Compound; Case; Theory; Remark; Result
Si(100)-(2×1), with one H on each dimer atom; reaction Si-H* + Si2H6 → Si-SiH3* + SiH4, 1.18 nm² cell, gas at 10 Pa; transition-state theory on r2SCAN+rVV10; this method missed its lab check on sticking probabilities; "log10 of the net rate per site in s⁻¹, ignoring competing reactions (150 °C) -21.1; log10 of the net rate per site in s⁻¹, ignoring competing reactions (250 °C) -16.9; log10 of the net rate per site in s⁻¹, ignoring competing reactions (350 °C) -14.0; log10 of the net rate per site in s⁻¹, ignoring competing reactions (450 °C) -11.9"
InGaZnO4 (amorphous); O atom (bonded to 1 In and 2 Ga at 1.85 to 2.10 Å) (the higher in coupling of 2 such), defect-free, quenched sample 2; LAK on r2SCAN geometries; "such values missed their lab check; a learned potential made the glass"; quadrupole coupling C_Q of ¹⁷O 4.85 MHz
Ga dangling bond (backed by three N) with added H near the interface of SiO2 on the polar faces of Al0.25Ga0.75N; 0.5 Å into the Al0.25Ga0.75N from interface 1, the metal face, (0001), of Al0.25Ga0.75N against SiO2; HSE; "one site in one model; shallow levels aren't counted; a lower structure may be missing; the passivant doesn't stay bonded at the defect; the defect moves or rebonds away from this site"; "stable charge with the Fermi level at the VBM of Al0.25Ga0.75N 2 e; stable charge with the Fermi level at the CBM of Al0.25Ga0.75N 0.00 e"
gaseous BMe3(thf); thf: tetrahydrofuran; PBE0-D3(BJ); -; "dipole moment 4.73 D; HOMO energy -7.28 eV; calculated HOMO-LUMO gap 6.90 eV; zero-point energy 615.7 kJ/mol; standard entropy at 298 K 432 J/(mol K); harmonic wavenumber of the strongest infrared band 3086 cm-1"